Computed values

RPA@PBEsol gives 2H-VS₂ (remark: doubtful: it includes the strain energy of another functional's geometry) a total energy relative to the octahedrally coordinated 1T polytype of -1.98 meV atom⁻¹.

SevenNet-l3i5 (machine-learned potential) predicts that CrS2 (space group Pa-3) (remark: doubtful: it includes the strain energy of another functional's geometry) has a total energy relative to the octahedrally coordinated 1T polytype of 23.92 meV atom⁻¹.

RPA@r2SCAN predicts that TiS₂ (space group P6₃/mmc) has a total energy relative to the octahedrally coordinated 1T polytype of 162.1 meV atom⁻¹.

RPA@r2SCAN predicts that monoclinic PdSe₂ has a total energy relative to the octahedrally coordinated 1T polytype of -27.69 meV atom⁻¹.

LDA predicts that SiTe₂ (space group P6₃/mmc) (remark: doubtful: it includes the strain energy of another functional's geometry) has a total energy relative to the octahedrally coordinated 1T polytype of 172.9 meV atom⁻¹.